DFT results

Hf2BeAs2(10-12) surface (space group P63/mmc, hexagonal) by DFT-r2SCAN => γ_surf 0.62 J/m^2
Cs2BeGeTe4(11-2) surface (space group C2/c, monoclinic) by r2SCAN+rVV10 => γ_surf 0.26 J/m^2